Q: What does r2SCAN with HSE06 band edges give for a substitutional tin impurity at the bismuth site in orthorhombic B3BiO6?
A: The E_ZPL (electron capture, initial charge 0) is 3.12 eV, the Franck–Condon relaxation energy on electron trapping by the 0 charge state is 1.24 eV, the average phonon energy for electron capture in charge state 0 is 78 meV, the classical CC-diagram barrier to nonradiative electron trapping by a defect of charge 0 is 0.71 eV, the emission maximum assuming radiative electron capture by a center of charge 0 is 1.88 eV and the emission bandwidth at 300 K for electron capture by a center of charge 0 is 0.77 eV.

Task: estimate the r2SCAN with HSE06 band edges result for Si vacancy in BaSi7N10 (Pc) (site 2a at 0.42 0.03 0.34) (remark: further charges may be stable).
Answer: E_ZPL (electron capture, initial charge +1) 3.22 eV, Franck–Condon relaxation energy on electron trapping by the +1 charge state 1.59 eV, emission maximum assuming radiative electron capture by a center of charge +1 1.63 eV and emission bandwidth at 300 K for electron capture by a center of charge +1 0.79 eV